ZnAu2Sn [Fm-3m] was studied in r2SCAN+rVV10, where its calculated electronic band gap equals 0.00 eV.
CsZn4BiAs2 [P4/mmm] was studied in revTPSS, where its calculated electronic band gap equals 0.00 eV.
BaSrSn2Se6 [Amm2] was studied in PBEsol, where its average volume per atom equals 26.0 Å³ per atom.
Au2CdSnSe4 [I-42m] was studied in r2SCAN+D3(BJ), where its calculated electronic band gap equals 0.00 eV.
Within BLYP, CaIn2O4 [Cmcm] (+1.5% biaxial strain in the (100) plane) is found to have a strain energy of 5.126 meV/atom and an average in-plane normal stress (+ tensile, − compressive) of 3.889 GPa.
ScNiF6 [R-3] was studied in PBEsol (remark: doubtful), where its lowest zone-center optical phonon frequency (negative if imaginary) equals 65.56 cm^-1.
Within PET-OMAD-S (machine-learned potential), InCu2Sn4 [R-3m] (+2% biaxial strain in the (11-20) plane, other dimensions held) (remark: without LO-TO splitting) is found to have a highest-frequency Γ mode without LO–TO splitting of 142 cm^-1.
In the lab, AuZn (CsCl type, Pm-3m) shows a band gap of 0 eV (a metal, no gap). AuZn [Pmma] was studied in PBEsol+D3(BJ) (remark: doubtful), where its calculated electronic band gap equals 0.00 eV.